First-principles data

[DFT-r2SCAN] Au7Cd (space group I4/mmm), (112) slab: work function Φ = 4.88 eV
[r2SCAN+rVV10] CaIn2As2 (space group P63/mmc), (10-10) slab: surface energy = 0.80 J/m2
[DFT-r2SCAN] Zn2Be3Si5N10 (space group Pc), (100) slab (remark: may be polar): surface energy = 2.90 J/m2
[DFT-r2SCAN] Ti17O32 (space group Imm2): crystallographic density Dx = 3.97 g/cm³, decomposition energy (negative if stable) = 17 meV/atom, cohesion energy = 6.76 eV atom⁻¹, electronic DOS g(EF) = 0.13 per eV per atom
[band alignment (HSE06, as a correction to r2SCAN+U)] Ra3Mo2O9 (space group R-3m), (0001) slab (remark: about 0.7 eV more on a face of like energy; the crystal distorts in a learned potential): limiting energy barrier from GaAs at the lowest-energy facet with the HSE06 hybrid functional = 0.02 eV
[DFT-r2SCAN] PdAl4F15 (space group P-1): average volume per atom = 11.0 Å3/atom
[r2SCAN+D4] Bi4AuTe3 (space group R-3m): modulus of rigidity (G) = 17 GPa, elastic modulus (E) = 44 GPa
[DFT-HSE06] PrLuO3 perovskite (remark: 4f levels left out): calculated minimum direct energy gap = 6.17 eV, calculated E_gap with SO coupling = 6.02 eV